Computed values

Mo4NbTi in F-43m; hybrid DFT (HSE06) (remark: without LO-TO splitting); maximum zone-center phonon frequency (no LO-TO splitting): 372 1/cm
RhIrMo2 in P4/mmm; DFT (r2SCAN); E_form: -0.26 eV per atom
Sn5Ge3 in P1; MACE-MPA-0 (machine-learned potential); softest optical mode frequency at q = 0 (negative if unstable): 40.30 1/cm
Rb2PbZnF6 in Fm-3m; DFT (PBEsol); volume per atom: 17.4 A^3/atom